Calculated properties

## an isolated pair of neutral Ar and Co atoms, lowest electronic state found, head-on collision, by centre-of-mass energy
scalar-relativistic ωB97M-V results
remark: not checked against measurements
apsis of the collision at 1 eV: 2.145 Å
apsis of the collision at 3 eV: 1.759 Å
apsis of the collision at 10 eV: 1.450 Å
apsis of the collision at 30 eV: 1.191 Å
apsis of the collision at 100 eV: 0.903 Å
apsis of the collision at 300 eV: 0.692 Å